Calculated properties

## β-Si3N4(0001) with 6.0 Cl and 6.0 NH per nm², recoil ejection of NH from the surface, kick along the outward normal to the group NH as a whole, which has 2 N-Si bonds to the surface and whose N lies 1.88 Å below the highest atom, 1.50 nm² cell at 0 K, one trajectory after a recoil of 11.86 eV
r2SCAN molecular dynamics results
kinetic energy of NH along the surface normal at t = 150.34 fs: 0.08 eV
kinetic energy of NH along the surface normal at t = 190.84 fs: 0.16 eV
kinetic energy of NH along the surface normal at t = 222.34 fs: 0.22 eV